With DFT-LDA, we obtain for V12GeAs3 (Fm-3) (remark: doubtful: it includes the strain energy of another functional's geometry) a mixing energy relative to V3Ge and V3As in the Pm-3n structure of -1.836 meV per atom.